When CoRuP2 [P21/m] (temperature: 1600) is calculated with PET-MAD, by heating in classical dynamics, the onset temperature of the first change in average crystal symmetry in MD heating runs using a universal machine-learning potential is 250 K.
We ran PET-MAD, by heating in classical dynamics on Ba3ZnO4 [Cmm2] (temperature: 1200) and found that its onset temperature of the first change in average crystal symmetry in MD heating runs using a universal machine-learning potential is 112 K.